DFT results

r²SCAN+D3(BJ) gives antimony at the zinc position (site 1 of 4) in ordered Hg0.2Zn0.8S0.4Te0.6 (Cm, #8) (1-in-12 replacement) a total spin magnetic moment of the cell of 1 μ_B and a maximum local spin moment of 0.265 μ_B.
mBEEF gives IrIn2BiO8 (iridium indium bismuth oxide) (Cmmm, #65) (remark: not the ground state) a net spin moment of 0.16 Bohr magnetons per atom.
PBEsol predicts that a (110)-oriented surface of Ca-La-Zn compound CaLa2Zn (P4mm, #99) (7.7 Å thin film) has a N(E) within ~0.2 eV of E_F of 1.199 states/eV per atom.
PBEsol predicts that the Pd-Ag-Zn compound PdAgZn2 (P4/mmm, #123) has a wavenumber of the lowest-lying optical phonon at the Brillouin zone centre (negative if imaginary) of 89.28 cm⁻¹.
PET-OMat-S (machine-learned potential) predicts that ordered Mg0.4Zn0.6S0.2Se0.8 (Cm, #8) (remark: without LO-TO splitting) has a highest Γ-point phonon frequency of 323 cm⁻¹.
r²SCAN+rVV10 gives HfCoSi (Pnma) an E_f of -0.82 eV/atom.
HSE06 predicts that Ni substituting for Pd in Y3Ir2Pd (C2/m) (1 in 4) has an energy of substitution of 1.34 eV.
PBEsol gives Ti4InSbN2 (P-6m2, #187) (remark: without LO-TO splitting) a highest Γ-point phonon frequency of 590 cm⁻¹.
HSE06 gives Ge substituting for Bi in La6Bi2AsTe3 (P-1) (1 in 6) an energy of substitution of 0.19 eV.
HSE06 gives a (11-20)-oriented surface of Sr-Ir-Zn-Sn compound SrIrZnSn (R3m, #160) (4.4 Å thin film) (remark: doubtful) a N(E) within ~0.2 eV of E_F of 0.295 states/eV per atom.
r2SCAN gives neutral antisite yttrium on the zinc sublattice in Y-Zn-Ga compound Y3ZnGa2 (P-3m1, #164) (periodic cell with 36 atoms) a mean radial displacement of the defect's first coordination shell (positive outward) of 0.180 Å and a displacement d_max of the most displaced host atom of 0.234 Å.
optB88-vdW gives neutral antisite aluminum on the boron sublattice in ScAl2B6 (scandium aluminum boride) (P6/mmm, #191) (periodic cell with 54 atoms) a N(E) within ~0.4 eV of E_F of 0.165 states/eV per atom.
r2SCAN predicts that a neutral Se vacancy (next to 1 Ca and 5 La) in CaLa3Se4 (Cmmm) (32-atom cell, from the pure elements) has a ΔE_f of 4.99 eV.
PBEsol predicts that Mo substituting for Mn in MnFe2Cd (P4/mmm) (1 in 8) (remark: doubtful) has a N(E) within ~0.4 eV of E_F of 1.076 states/eV per atom, a spin polarisation in the vicinity of the Fermi level of -26.29 %, a total spin magnetic moment of the cell of 58.92 μ_B and a maximum local spin moment of 3.225 μ_B.
HSE06 gives a (010)-oriented surface of CaPb2Te3 (calcium lead telluride) (Immm, #71) (16.0 Å thin film) a calculated band gap of 1.60 eV.
HSE06 predicts that Mn substituting for Ti in LiNbO3-type MgTiO3 (R3c) (12.5% Mn) has a calculated widest DOS gap near the Fermi level E_F of 3.821 eV, a calculated HOMO-LUMO gap of 3.821 eV, a total spin magnetic moment of the cell of 3 μ_B and a maximum local spin moment of 2.721 μ_B. When undoped MgTiO3 (geikielite, R-3) is measured, the band gap is 3.7 eV.
HSE06 gives Mo substituting for Te in alpha-TeO2 (P41212) (12.5% Mo) a calculated widest DOS gap near the Fermi level E_F of 1.641 eV, a calculated HOMO-LUMO gap of 1.641 eV and a total spin magnetic moment of the cell of 2 μ_B. Measurements on undoped TeO2 (α, P41212) find an optical gap of 3.75 eV.
r2SCAN gives a (100)-oriented surface of MgVGe (magnesium vanadium germanide) (P4/nmm, #129) (3.8 Å thin film) a workfunction of 3.96 eV.
PBEsol predicts that the Mg-La-Ga compound Mg2La3Ga9 (C2/m, #12) has a N(E) within ~0.4 eV of E_F of 0.376 states/eV per atom.
HSE06 predicts that zinc at the silver position in RbK2Ag3Sb2 (rubidium potassium silver antimonide) (R-3m, #166) (1-in-12 replacement) has a calculated widest DOS gap near the Fermi level E_F of 1.597 eV and a calculated HOMO-LUMO gap of 0.000 eV.
r2SCAN predicts that Sr2PAt (R-3m, #166) has a unit-cell edge length a of 4.560 Å and a cell parameter along the c axis of 24.05 Å.
MS1 predicts that a nanosheet of UNI (P4/nmm, #129) (thickness 1 layer) (remark: doubtful) has a workfunction of 4.40 eV.
r2SCAN gives In2BiSbO8 (Immm, #71) a theoretical density of 7.406 g/cc, an average nearest-neighbor distance ⟨d_NN⟩ of 2.031 Å, a unit-cell edge length a of 6.551 Å, a unit-cell parameter b of 6.728 Å, a cell parameter along the c axis of 7.003 Å and an average distance from Bi to its 6 nearest neighbors of 2.119 Å.
HISS gives the (010) surface of Mg2Cd2STe3 (Cm) (4.4 Å film) a calculated E_g (direct) of 3.623 eV.